Simulation summary

Q: What does HSE06 ΔSCF on r²SCAN geometries give for the O atom (of those within 4 Å) whose 1s level changes most at an O vacancy holding one H (charge +1) in amorphous In-Zn-O with In:Zn = 2:1 (remark: not checked against measurements; a learned potential made the glass; without the cell's charged background, about 0.2 eV higher per unit of positive charge; some sites include a lasting rearrangement of the glass)?
A: The core-level O 1s binding-energy shift (relative to its element's mean in the defect-free film, mean over 6 sites) is 0.11 eV, the core-level O 1s binding-energy shift (relative to its element's mean in the defect-free film, lowest of 6 sites) is -0.29 eV and the core-level O 1s binding-energy shift (relative to its element's mean in the defect-free film, highest of 6 sites) is 0.62 eV.

Q: What does B3LYP-D4/C-PCM give for the second intermediate in the aqueous cleavage of the Si-N bond of Si(NH2)2F-NHSiH3 (a cluster model of silicon nitride) by F⁻ (3 further explicit waters, etchant at 1 mol/L, associative path; at this point: adduct)?
A: The Si-N distance (bond to the leaving group) is 1.740 Å, the Si-O distance (new bond) is 1.664 Å and the angle between the new bond and the bond to the leaving group is 117 degrees.